Compound  Space group  System  Method  Remark  Result
Cr2IrTe6  C2/m  -  r²SCAN+rVV10  -  net magnetic moment of the monolayer 5.12 μB per formula unit; geometric thickness of one layer (without vdW radii) 3.36 Å; stacking period per layer in the parent crystal 5.86 Å; closest interlayer contact distance 3.60 Å
C6H3B3F9K3  P-1  (0 0 1) face, top layer F, then F and B  r²SCAN+rVV10  -  direction-averaged surface stress (tensile positive) 0.2 N/m
wurtzite-stannite Cu2MnSiSe4  -  (0 1 0) face, top layer 2 Se, then 2 Cu  r2SCAN meta-GGA  -  surface formation energy 0.20 J m-2
CaSnF6  R-3  F_i defect, defect formation energy minimized over growth conditions  r²SCAN with HSE06 band edges  -  formation energy ΔE_f with the Fermi level at the center of the bandgap 0.79 eV
olivine-type Mg2GeS4  -  Sb_Ge defect  DD-RSH-CAM  -  transition level ε(0/+) measured from the VBM 2.69 eV; donor ionization energy (0/+) 1.57 eV; acceptor ionization energy (−/0) 2.84 eV; transition level ε(−/0) measured down from the CBM 1.42 eV
Ba(AsF6)F  P-1  interstitial F  r²SCAN with HSE06 band edges  -  FWHM at 300 K of the luminescence from electron capture by a centre of charge 0 0.86 eV
BaLa2ZnS5  I4/mcm  La_Zn defect  r²SCAN with HSE06 band edges  -  transition level ε(0/+) measured from the VBM 2.32 eV; donor ionization energy (0/+) 0.02 eV
AgCoPtO4  Imma  (0 0 1) face, top layer half a layer of Ag, then 2 O, from the bulk band edges  r²SCAN+U  -  ionisation energy 5.58 eV
NaZnP  P4/nmm  V_P defect, defect formation energy minimized over growth conditions  r²SCAN with HSE06 band edges  further charges may be stable  formation energy ΔE_f with the Fermi level at the center of the bandgap 1.61 eV
NdRh2Si2  I4/mmm  (0 0 1) face, top layer Nd, then Si and, on the other side, top layer Si, then 2 Rh  r2SCAN meta-GGA  -  mean surface excess energy per unit area 1.53 J m-2; mean tensile surface stress averaged over in-plane directions 0.5 N/m
BaGaSnH  P3m1  self-trapped hole (STH)  r2SCAN meta-GGA  no self-trapped carrier was found  trapping energy E_trap 0.00 eV
B3 MgTe  -  V_Te× defect, Te-rich chemical potentials  r²SCAN+rVV10  -  ΔE_f 4.00 eV
C  Fd-3m  S_C–N_C pair  r2SCAN meta-GGA  -  transition level ε(+/2+) measured from the VBM 0.23 eV
skutterudite Co2Ge3S3  R-3  (01-12) surface, ending in Ge2S2 over Co2GeS, from the bulk band edges  r2SCAN meta-GGA  -  electron affinity (EA) 4.09 eV
CaYCuTeSe2  Cmcm  Mg_Cu defect, defect formation energy minimized over growth conditions  r²SCAN+rVV10 with HSE06 band edges  -  E_f(q = +1, E_F = E_VBM) 0.41 eV; E_f(q = 0, E_F = E_VBM) 1.83 eV
Sr2Au4GaSi3  P-4m2  (0 0 1) face, top layer half a layer of Au, then Sr and, on the other side, top layer half a layer of Au, then GaSi  r2SCAN meta-GGA  -  mean surface excess energy per unit area 1.04 J m-2; mean tensile surface stress averaged over in-plane directions 1.4 N/m
α-GaF3  -  Cu_i defect, defect formation energy minimized over growth conditions  r²SCAN with HSE06 band edges  further charges may be stable  E_f(q = +2, E_F = E_VBM) -7.07 eV; E_f(q = +1, E_F = E_VBM) -3.33 eV; E_f(q = -1, E_F = E_VBM) 11.70 eV
monoclinic HfO2  P21/c  Mg on Hf's site next to S on O's site  r2SCAN meta-GGA  Mg_Hf–S_O(+4) may not be converged  E_b (Mg_Hf× + S_O•••• ⇌ (Mg_Hf–S_O)••••, positive if bound) 4.20 eV
CdInSbTe  R3m  V_Cd defect  DD-RSH-CAM  further charges may be stable  transition level ε(2−/−) measured from the VBM 0.49 eV; transition level ε(2−/−) measured down from the CBM 0.49 eV
GdZnIn  P6_3/mmc  (10-12) face, top layer ZnIn, then 2 Gd  r2SCAN meta-GGA  -  direction-averaged surface stress (tensile positive) 0.5 N/m
BaP10  Cmc21  self-trapped electron  r2SCAN meta-GGA  no self-trapped carrier was found  trapping energy E_trap 0.00 eV
kotoite-type Mg3(BO3)2  -  F_O defect, 8h site at (0.2, 0.7, 0.36)  r²SCAN with HSE06 band edges  -  no-phonon line energy for hole trapping by the defect in charge state -1 4.59 eV; Franck–Condon relaxation energy on hole trapping by the -1 charge state 1.90 eV; average phonon energy for hole capture in charge state -1 108 meV; Huang–Rhys factor (lower bound) for hole capture in the -1 charge state 17.5; ΔE_b (classical, nonradiative hole capture, q = -1) 0.96 eV; photoluminescence peak energy for radiative recombination of a valence-band hole with the defect in charge state -1 2.70 eV
wurtzite AlN  P6_3mc  Zn_Al–Ge_Al pair  PBE0  -  E_b (Ge_Al• + Zn_Al× ⇌ (Ge_Al–Zn_Al)•, positive if bound) 0.11 eV; E_b (Ge_Al• + Zn_Al′ ⇌ (Ge_Al–Zn_Al)×, positive if bound) 0.60 eV; E_b (Ge_Al′ + Zn_Al′ ⇌ (Ge_Al–Zn_Al)′′, positive if bound) -0.23 eV
Sc2Te3  Fddd  (1 0 3) face, top layer Sc2Te3, then Sc2Te3, from the bulk band edges  r²SCAN+rVV10  -  ionisation energy 4.89 eV